Computed values

When ScTi3C4 [Cmmm, No. 65] (same cell size and shape as ScTi3N4) is calculated with revPBE, the density of states within about 0.2 eV of the Fermi energy is 0.248 states/eV per atom.
We ran PBE on RhCo2 [P-3m1] and found that its magnetic moment is 1.36 μ_B/atom.
When Zr2WMoN4 [Cm, No. 8] (+1% (001) biaxial strain, out-of-plane dimension fixed) is calculated with r2SCAN, the mean nearest-neighbour distance is 2.217 Å, the shortest Zr nearest-neighbour distance is 2.250 Å and the distance from Zr to its farthest first-shell neighbor is 2.349 Å.
We ran MACE-MPA-0 (machine-learned potential) on CdBeSSe [P3m1, No. 156] (remark: without LO-TO splitting) and found that its highest optical phonon frequency at Γ is 517 1/cm.
We ran PBE on Tb2NiGa12 [P4/nbm, No. 125] and found that its atomic volume is 18.6 Å3/atom.
When AlB2P3 [P3m1, No. 156] (+0.5% [0001] uniaxial strain) is calculated with PBE, the lattice parameter along the a axis is 3.412 Å, the c is 8.688 Å, the crystallographic density D_x is 2.684 g/cm³, the mean nearest-neighbour distance is 2.038 Å, the shortest Al nearest-neighbour distance is 2.244 Å and the distance from Al to its farthest first-shell neighbor is 2.399 Å.
When InAl2Sb3 [P3m1, No. 156] is calculated with PET-OMat-S (machine-learned potential) (remark: doubtful: it includes the strain energy of another functional's geometry), the formation energy from the elements is 0.24 eV/atom.
We ran LDA on TiVO4 [P21/c, No. 14] (remark: doubtful) and found that its density of states within about 0.4 eV of the Fermi energy is 0.458 states/eV per atom and its spin polarization near the Fermi level is 58.38 %.
When LaCrAsS [P4/nmm] is calculated with HSE03, the largest on-site spin moment is 3.378 μB.
We ran PBE+D3(BJ) on TaMo3S8 [Imm2] (-1% uniaxial strain along [010]) and found that its distance from Mo to its farthest first-shell neighbor is 2.409 Å and its average transverse strain is 0.038 %.
When karrooite (MgTi2O5) [Cmcm, No. 63] is calculated with GFN1-xTB (tight binding), the theoretical band gap is 1.81 eV. Experimentally, it has a band gap of 3.4 eV (pseudobrookite).
When BiSbS3 [Cm, No. 8] is calculated with PBE+D3(BJ), the directional harmonic mean hole mass ⟨1/m_h*⟩⁻¹ is 0.329 m_e.
We ran optB88-vdW on AlScHf2O7 [C2, No. 5] (remark: doubtful: it includes the strain energy of another functional's geometry) and found that its formation energy from the elements is -3.64 eV/atom.
We ran GFN1-xTB (tight binding) on Al5PAs3Sb [Imm2, No. 44] ((001) in-plane biaxial strain of +2.4%) and found that its atomic volume is 22.6 Å3/atom.
We ran PBE+SOC on CsCl-type MgAg (+1.5% [110] uniaxial strain) and found that its frequency of the lowest Γ-point optical mode (negative values denote imaginary frequencies) is 210.0 1/cm.
We ran PBE on HfTaTi2Si4 [Pmmm, No. 47] and found that its density of states within about 0.2 eV of the Fermi energy is 0.557 states/eV per atom.